Simulation summary

According to r²SCAN+rVV10, the reaction Si(OH)(OtBu)3 → C12H27O4Si* + H* (by O-H scission; Si(OH)(OtBu)3 = tris(tert-butoxy)(hydroxy)silane) on clean Mo(110) (1.12 nm² cell) (remark: not checked against measurements) has a reaction energy from the separated reactants to the adsorbed products, with the surface annealed of -3.62 eV.
At the rev-vdW-DF2//r²SCAN+rVV10 level, the reaction HfI4 → HfI3* + I* at a full inhibitor layer of aniline (bound by aniline → C6H6N* + ½ H2; 2.0 per nm²), less one molecule per cell, on clean W(110) (1.48 nm² cell) (remark: not checked against measurements) shows a reaction energy to the adsorbed products, relative to the separated reactants of -4.31 eV.
According to ωB97M-V//r²SCAN+rVV10, the etch step (*Si)SiCl3 → *SiCl + SiCl2(g) (SiCl2 leaving) on Si(111) with one H bonded to every outermost Si atom (1.15 nm² cell) (remark: not checked against measurements) has a reaction energy to the adsorbed products, before desorption of 1.50 eV.
At the optB88-vdW//r²SCAN+rVV10 level, the reaction [CHO2]* + MoCl5 → Cl* + [CHO2]MoCl4* at a full inhibitor layer of HCOOH (bound by HCOOH + OH* → CHO2* + H2O; 4.5 per nm²) on amorphous Al$_2$O$_3$ film surface with an areal OH density of 7.2/nm² (1.11 nm² cell) (remark: not checked against measurements; in the adsorbed product the ligand only bridges to the surface; one patch of a glass that a learned potential made; the slab has a lower form) shows a reaction energy to the adsorbed products, relative to the separated reactants of -0.62 eV.